First-principles data

1. ZnMnCrO₄ in #15, element: Mn: r2SCAN+U (U by linear response) band gap by r2SCAN+U, with its own U and no V 1.65 eV